Crystal & Space group & System & Functional & Remark & Result & observed \\
\hline
Th2Ge & I4/mcm & - & optB88-vdW & - & density of states within about 0.2 eV of the Fermi level 0.719 states/eV per atom & - \\
Nb6AlP & Pm-3 & - & PBEsol & - & density of states within about 0.2 eV of the Fermi level 1.097 states/eV per atom & - \\
RuNi3Si4 & Pm & - & PBEsol & - & density of states within about 0.2 eV of the Fermi level 0.228 states/eV per atom & - \\
FeI2 & P-3m1 & - & LDA & - & density of states within about 0.2 eV of the Fermi level 1.262 states/eV per atom; mean Fermi velocity 0.857 10⁵ m/s; spin polarisation near the Fermi level -97.96 %; largest spin moment on one atom 3.234 μB & ordered moment 3.7 μB (CdI2 type, for Fe) \\
CoNi3Si4 & Pm & - & LDA & - & density of states within about 0.2 eV of the Fermi level 0.292 states/eV per atom & - \\
SbNiTe3 & C2/m & at 4.5 GPa & r2SCAN+rVV10 & - & density of states within about 0.2 eV of the Fermi level 0.459 states/eV per atom & - \\
TiTaN2 & P-6m2 & at 2 gigapascals & PBEsol & - & density of states within about 0.2 eV of the Fermi level 0.432 states/eV per atom; mean Fermi velocity 3.925 10⁵ m/s & - \\
Cr3B4 & Immm & +2% biaxial strain parallel to (001) & PBE & - & density of states within about 0.2 eV of the Fermi level 0.743 states/eV per atom; energy relative to the unstrained cell 11.94 meV/atom; mean in-plane stress, positive in tension 11.54 GPa & - \\
FeB-type TiSi & - & at 10 gigapascals & optB88-vdW & - & density of states within about 0.2 eV of the Fermi level 0.290 states/eV per atom & - \\
Zr3Ti3In2C2 & P4mm & - & LDA & - & density of states within about 0.2 eV of the Fermi level 0.632 states/eV per atom; energy relative to the P-4m2 order 5.793 meV/atom & - \\
TiZrTaSe6 & - & 2D sheet & PBE & doubtful & density of states within about 0.2 eV of the Fermi level 0.465 states/eV per atom & - \\
VMoN2 & P4/mmm & - & PBEsol & - & density of states within about 0.2 eV of the Fermi level 0.812 states/eV per atom; mean Fermi velocity 3.937 10⁵ m/s; spin polarisation near the Fermi level 9.29 %; largest spin moment on one atom 0.251 μB & - \\
AuNiSn2 & P-6m2 & - & LDA & - & density of states within about 0.2 eV of the Fermi level 0.432 states/eV per atom & - \\
RhNi3Al4 & P4/mmm & - & AM05 & - & density of states within about 0.2 eV of the Fermi level 0.341 states/eV per atom & - \\
Hf3ZrCN3 & R3m & uniaxial strain ∥ [0001]: -1% & LDA & - & density of states within about 0.2 eV of the Fermi level 0.273 states/eV per atom; energy relative to the unstrained cell 1.343 meV/atom; uniaxial stress, positive in tension -3.833 GPa & - \\
CaZrPd4P4 & C2/m & (100) biaxial strain, ε∥ = +1%, ε⊥ = 0 & r2SCAN & - & density of states within about 0.2 eV of the Fermi level 0.313 states/eV per atom; energy relative to the unstrained cell 2.724 meV/atom; mean in-plane stress, positive in tension 2.716 GPa & - \\